Computed values

Compound & Space group & System & Functional & Defect formation energy at mid-gap [eV] \\
\hline
CuAuSe4 & P21/m & interstitial H, in the growth that favours it most & r2SCAN with HSE06 band edges & 1.07 \\
Ca3Al3NbSi2O14 & P321 & Mg on Al's site, in the growth that favours it most & r2SCAN with HSE06 band edges & 0.64 \\